First-principles data

[r²SCAN-D4/SMD//B3LYP-D4 with 12 explicit outer waters] ligand exchange [TaO(OH)₃(H₂O)₂] + C₁₀H₁₆N₂O₈ → [Ta(C₁₀H₁₂N₂O₈)(OH)(H₂O)] + 4 H₂O in water, ligand, in any protonation state: ethylenediaminetetraacetate (remark: not checked against measurements, and ωB97M-V/SMD's mean absolute error on binding constants is 1.8 log units): decadic logarithm of Keq at 25 °C = 11.9